Simulation summary

interstitial H in a-InGaZnO4 at a reduced density of 5.24 g/cm³ by DD-PBE0 (remark: a learned potential made the glass; not checked against measurements) → site-to-site standard deviation of the minimum single-hop proton migration barrier to another O, q = +1 0.31 eV
SiH adsorbed on Mo(111), surface cell area 1.2 nm² by RPBE//rev-vdW-DF2 (remark: lies above a mixture of thinner and denser layers in rev-vdW-DF2) → average formation energy per adsorbate at a coverage of 3.3 nm⁻², relative to gas-phase SiH4 and H2 -1.85 eV